crystal  space group  system  method  remark  result
Sc<sub>3</sub>GaO<sub>6</sub>  No. 146  -  evGW0@r2SCAN  -  calculated band-gap energy 7.09 eV
MnRh<sub>4</sub>CuGa<sub>2</sub>  No. 123  -  LDA  -  volume per atom 12.8 Å3/atom
CaRhAs  No. 198  at 6 GPa  r2SCAN  -  volume per atom 20.3 Å3/atom
MnZnGa<sub>4</sub>O<sub>8</sub>  No. 216  -  mBJ  -  total magnetic moment per atom 0.36 μB/atom
V<sub>4</sub>Nb<sub>5</sub>  No. 139  -  PBEsol  -  electronic density of states near the Fermi level (within about 0.2 eV) 1.503 states/eV per atom
C<sub>2</sub>As<sub>2</sub>F<sub>12</sub>N<sub>2</sub>Te<sub>4</sub>  No. 14  at 2 GPa  r2SCAN+D3(BJ)  without LO-TO splitting  highest optical phonon frequency at Γ 2388 cm^-1
LiYO<sub>2</sub>  No. 129  -  LDA  -  calculated band-gap energy 1.26 eV
Ir<sub>3</sub>Al  No. 140  (001) in-plane biaxial strain of -1%  r2SCAN  -  volume per atom 13.9 Å3/atom